Calculated properties

Compound  System  Method  Remark  Sn(E = 631 eV) [eV Å²]  Sn(E = 1893 eV) [eV Å²]  Sn(E = 6311 eV) [eV Å²]  Sn(E = 18934 eV) [eV Å²]
an isolated pair of neutral Be and Ti atoms  lowest electronic state found, classical scattering by the repulsive part of the potential, Ti striking Be at rest, by laboratory energy  scalar-relativistic r2SCAN  not checked against measurements  297  455  605  681